DFT results

r2SCAN+rVV10 gives the ligand transfer F* + Htfac → tfac* + HF (tfac = trifluoroacetylacetonate), which hands tfac to a top Si atom (originally bonded to 3 O and 1 F) on α-cristobalite SiO2(101) with 4.9 F per nm² (1.63 nm² cell) a Bader charge of the reacting Si atom at the transition state of 3.37 e, a Bader charge of the reacting F atom at the transition state of -0.80 e and a Bader charge of the reacting H atom at the transition state of 0.70 e. r2SCAN+rVV10 gives the etch step (*N)SiCl3 + HF(g) → *NH + SiCl3F(g) (HF breaking the last Si-N back bond; once the site has reacted with 2 HCl) on Cl/NH-terminated β-Si3N4(0001) (6.0 Cl/nm², 6.0 NH/nm²) (simulation cell of 1.50 nm²) (remark: includes the strain of a crowded layer; charges from the smooth valence density) a Bader charge of the reacting Si atom at the transition state of 2.91 e, a Bader charge of the reacting N atom at the transition state of -2.14 e, a Bader charge of the reacting F atom at the transition state of -0.79 e and a Bader charge of the reacting H atom at the transition state of 0.59 e. r2SCAN+rVV10 gives the reaction SiCl4 → SiCl3* + Cl* (dissociative adsorption) on bare Co(0001) facet (A = 0.84 nm² per surface cell) a Bader charge of the reacting Si atom at the transition state of 2.66 e and a Bader charge of the reacting Cl atom at the transition state of -0.74 e.